First-principles data

HgPb3S4 (P-43m) / r2SCAN / Γ-point frequency of the computational cell's topmost phonon branch: 252.3 cm⁻¹
monoclinic ZnSiPSb (Cc), under biaxial strain of -0.75% in the (001) plane / PBEsol+D3(BJ) / strain energy: 0.815 meV atom⁻¹ / average in-plane stress (tensile positive): -0.825 GPa
rhombohedral Rb<sub>3</sub>K<sub>3</sub>TeS<sub>2</sub>Se<sub>3</sub> (R3), +1.5% axial strain along [1-100] at fixed cross-section / HSE06 / calculated E<sub>g</sub>^dir: 2.088 eV / strain energy: 0.752 meV atom⁻¹ / uniaxial stress (+ tensile, − compressive): 0.422 GPa
Sc4Ga5Si3 (Cm) / HSE06 (remark: doubtful: the cell and its end members may not have kept one structure) / alloy formation enthalpy from the Cmcm parent compounds ScSi<sub>2</sub> and ScGa<sub>2</sub>: 44.90 meV atom⁻¹